{"formula": "baddeleyite-type hafnium oxide", "case": "F atom occupying an O lattice site paired with a Sc atom occupying a Hf lattice site, charge +1, spin 1/2, on the O site with 3 Hf at a mean 2.08 Å, about C1 symmetry, nucleus: O with 3 Hf at 2.04 to 2.15 Å, 2.71 Å from the atom with the most spin", "xc": "HSE06", "net p-electron spin within the atom's projector augmented-wave sphere [electrons]": 0.047}
{"formula": "α-Al2O3", "sg": "R-3c", "case": "Rh on Al's site, charge -3, spin 1/2, about C1 symmetry, nucleus: O with 4 Al at 1.85 to 2.00 Å, 2.97 Å from the atom with the most spin", "xc": "HSE06", "remark": "this charge is never the stable one", "net p-electron spin within the atom's projector augmented-wave sphere [electrons]": 0.010}